A neutral aluminum-on-indium antisite defect (site 4 of 4) in ordered In0.8Al0.2P0.2Sb0.8 (Cm) (30-atom supercell, elemental reference states) was studied in HSE06 (remark: doubtful: it includes the strain energy of another functional's geometry), where its formation energy equals -0.1 eV.